[DFT-PBE] orthorhombic Al4 Cu1 Pt1 (space group Cmme), (110) facet, thickness t = 8.9 Å: computed band gap = 0.00 eV
[PBE+D3(BJ)] trigonal ordered W0.5Mo0.5S1.5Se0.5 (space group P3m1), bismuth-for-molybdenum substitution (Bi_Mo), with 25% bismuth (remark: doubtful): computed widest gap near the Fermi level = 0.392 eV
[r²SCAN+rVV10] trigonal C6 Si5 Ta1 (space group P3m1), gallium-for-silicon substitution (Ga_Si) (site 4 of 5), substitution level 1/20: density of states within about 0.4 eV of the Fermi level = 0.161 states/eV per atom
[DFT-PBEsol] orthorhombic Hf1 N3 Nb1 Ti1 (space group Imm2): volume = 10.5 Å³/atom